| Compound | Space group | System | Functional | Result |
|---|---|---|---|---|
| Eu3FeO | Pm-3m | - | GGA-PBEsol | maximum local spin moment 6.642 μB |
| vanadium(II) selenide | R-3m | - | WC | maximum local spin moment 2.279 μB |
| Hf2ZrVO8 | Cmmm | -3.6% biaxial strain in the (001) plane | r²SCAN | maximum local spin moment 0.988 μB; ⟨σ∥⟩ (tension positive) -14.66 GPa |
| LaFe2B2 | Fddd | - | GGA-PBE | maximum local spin moment 0.030 μB |